DFT results

We ran SOGGA on MgV5O12 (space group C2, No. 5) and found that its net magnetization is 0.2 μ_B/atom.
We ran PBEsol on UAu2Si2 (space group P4/nmm, No. 129) (remark: not the ground state) and found that its net magnetization is 0.5 μ_B/atom.
We ran PBEsol on Co5AlCu (space group I4mm) and found that its net magnetization is 0.9 μ_B/atom.
We ran PBEsol on TiNi4Pt5 (space group P4/mmm, No. 123) (remark: doubtful) and found that its net magnetization is 0.3 μ_B/atom.
When In2CoSn (space group P63/mmc) is calculated with r2SCAN, the net magnetization is 0.3 μ_B/atom.
When BaLuCuFeO5 (space group P4mm) is calculated with PBEsol (remark: not the ground state), the net magnetization is 0.5 μ_B/atom.
We ran PBEsol+SOC on USn (space group R-3m) (+2.4% uniaxial strain along [0001]) and found that its net magnetization is 0.9 μ_B/atom.
We ran HSE06 on nickel trichloride (space group R-3c, No. 167) and found that its net magnetization is 0.2 μ_B/atom.
When Co2Al3 (space group I4/mmm, No. 139) (at 1.5 gigapascals) is calculated with BLYP, the net magnetization is 0.2 μ_B/atom.
We ran DD-r²SCANH on BaFe2P4O14 (space group C2/c, No. 15) (remark: not the ground state) and found that its net magnetization is 0.5 μ_B/atom.
We ran EV93 on Ba2OsP2 (space group I4/mmm, No. 139) and found that its net magnetization is 0.0 μ_B/atom.
We ran LDA on Co2In (space group P6_3/mmc, No. 194) and found that its net magnetization is 0.8 μ_B/atom.
We ran HSEsol on Sc2Ni9Ga (space group P4/mmm, No. 123) and found that its net magnetization is 0.2 μ_B/atom.
When PbVF6 (space group R-3, No. 148) (fixed PbMoF6 cell) is calculated with HSE06, the net magnetization is 0.1 μ_B/atom.
We ran r2SCAN on Co8Pt (space group I4/mmm, No. 139) (uniaxial ε_[110] = +1%, ε_⊥ = 0) and found that its net magnetization is 1.7 μ_B/atom.
When CrMnAs2 (space group Pmn2_1, No. 31) is calculated with HSE06 (remark: doubtful: it relaxed to a cell whose proportions differ from the given one's by over 8%), the net magnetization is 1.8 μ_B/atom.
When Ba3HfMn2O9 (space group P-3m1) (+1.5% shear strain between [0001] and [11-20]) is calculated with mBJ, the net magnetization is 0.0 μ_B/atom.
When Cr3Hf2Ta3C8 (space group P2/m) (+3% uniaxial strain along [001]) is calculated with r2SCAN (remark: doubtful), the net magnetization is 0.0 μ_B/atom.
We ran HSE06 on Ni7Cu2 (space group P-31m, No. 162) (at 12 gigapascals) (remark: doubtful: the cell isn't fully relaxed) and found that its net magnetization is 0.6 μ_B/atom.
When Ba2CoZnO2S2 (space group P3m1) is calculated with v2-sregTM, the net magnetization is 0.4 μ_B/atom.
We ran TM on Mo4GaTe4Se4 (space group F-43m, No. 216) (biaxially strained by -0.75% in the (001) plane) (remark: doubtful: the smearing may have much effect on the result) and found that its net magnetization is 0.1 μ_B/atom.
When Ti2MnPt2CuSn2 (space group P-4m2) is calculated with PBEsol, the net magnetization is 0.2 μ_B/atom.
We ran r2SCAN on a sheet of VCl3 and found that its net magnetization is 0.5 μ_B/atom.
We ran r2SCAN on CrZn12 (space group Im-3) (remark: not the ground state) and found that its net magnetization is 0.3 μ_B/atom.